Simulation summary

formula  symmetry  system  functional  remark  electron work function [eV]
hafnium ruthenium nickel silicide (HfRuNiSi₂)  I-4m2  (1 0 0) slab, 7.6 Å film  HSE06 hybrid DFT  -  4.56
ZrCo2Ni4  -  (101) film, about 11 Å thick (on the ordered crystal's own axes), with Pd for the outermost Ni  DFT (PBEsol)  -  4.92
molybdenum ruthenium germanide (MoRuGe)  -  slab model of the (11-20) surface, about 8 Å thick (on the ordered crystal's own axes), with Pd for the outermost Ru  HSE06 hybrid DFT  -  4.66
CaMgCu  Pbcm  (100) surface, 17.1 Å film  HSEsol  -  2.90
PdNi2  P-3m1  (10-10) surface, 6.7 Å film  DFT (PBEsol)  -  4.99
(11-20)-oriented Rh₂Zn₄GeSi surface  P-6m2  10.2 Å film  DFT (PBEsol)  -  4.79
intermetallic BaGa₃Al  -  slab model of the (100) surface, about 11 Å thick, with Sn for the outermost Al  HSE06 hybrid DFT  -  3.69
(1 0 1)-oriented intermetallic Nb₅Ir₄Rh surface  P4/mmm  5.6 Å film  r2SCAN meta-GGA  -  4.14
intermetallic HfTa₂Al₂  -  slab model of the (100) surface, about 11 Å thick (on the ordered crystal's own axes)  HSE06 hybrid DFT  -  4.12
(1 1 0)-oriented intermetallic Hf₅MnRh₄ surface  P4/mmm  6.8 Å film  DFT (PBEsol)  -  4.18
iridium palladium silicide (IrPdSi₂)  Pmc2₁  (0 1 0) slab, 6.1 Å film  MVS  doubtful  4.27
manganese bismuth oxide (MnBiO₄)  -  slab model of the (110) surface, about 8 Å thick (on the ordered crystal's own axes), with S for the outermost O  DFT (PBEsol)  -  5.30
(11-20)-oriented Y₂SiSe surface  R-3m  12.1 Å film  DFT-LDA  -  3.53
(1 0 0)-oriented intermetallic TaRuCu₂ surface  I4/mmm  3.6 Å film  r2SCAN+SOC  -  4.25
zirconium titanium arsenide (ZrTiAs)  -  slab model of the (100) surface, about 8 Å thick  DFT (PBEsol)  -  3.77
Ta3Mn  P4/mmm  (110) surface, 8.8 Å film  DFT (PBEsol)  -  4.64
(0 0 1)-oriented intermetallic VCr₃ surface  Cmcm  6.0 Å film  DFT-LDA  -  5.09
(1 1 0)-oriented intermetallic Ta₅Nb₄Pd surface  P4/mmm  9.3 Å film  r2SCAN+SOC  -  4.64
zirconium tantalum silicide (Zr₂Ta₃Si₄)  P2₁/c  (0 1 0) slab, 13.6 Å film  DFT (PBEsol)  -  3.71
(0 0 1)-oriented intermetallic Zr₈Au surface  I4/mmm  6.3 Å film  r2SCAN+SOC  -  3.72
(10-10)-oriented intermetallic EuCdSn surface  P6₃mc  16.9 Å film  DFT (PBEsol)  -  4.37
(10-10)-oriented intermetallic Y₃NiIn₂Ga₃ surface  P-62m  18.4 Å film  BEEF-vdW  -  3.71
Ag2CuInSe4  I-42m  (100) surface, 10.7 Å film  optB88-vdW  -  5.68
titanium vanadium carbide (TiVC)  I4₁md  (1 1 0) slab, 4.3 Å film  mBEEF  -  4.09